First-principles data

Nb2CSSe [P3m1], two-dimensional (2D) nanosheet, layer count 1
functional: r²SCAN+D3(BJ)
electronic density of states near the Fermi level (within about 0.2 eV): 0.232 states/eV per atom

HfTaSe2Te2 [P2/m], two-dimensional (2D) nanosheet, layer count 1
functional: rVV10
electronic density of states near the Fermi level (within about 0.2 eV): 0.502 states/eV per atom